Calculated properties

CuPtAl2 (space group Cmmm) was studied in HSEsol (remark: doubtful), where its average v_F equals 12.54 10⁵ m/s.
Within DFT-r2SCAN, NbIr3Si4 (space group R3) is found to have a formation energy from the elements of -0.49 eV per atom.
SbGaSO6 (space group P312) was studied in DFT-r2SCAN, where its mass per unit volume equals 5.404 g/cm^3, its average nearest-neighbor distance equals 1.785 Å, its lattice parameter along the a axis equals 4.859 Å, its c-axis length equals 4.803 Å and its mean Sb-site bond distance (CN = 6) equals 2.318 Å.
Within DFT-r2SCAN, Cs2KRbAg2P2 (space group Pm) (remark: doubtful) is found to have an effective mass of electrons of 0.41 m_e.